Simulation summary

O-site N paired with a Cu interstitial (N(O)–Cu(i)) in alpha-alumina (charge +2, spin 1, about C1 symmetry, nucleus: O with 4 Al at 1.90 to 2.09 Å and 1 Cu at 1.94 Å, 1.94 Å from the atom with the most spin, mean of 2 alike) was studied in HSE06 (remark: the sign means little, as η is near 1), where its e²qQ/h for ¹⁷O equals 2.69 MHz and its asymmetry parameter of the electric-field-gradient (EFG) tensor equals 0.93.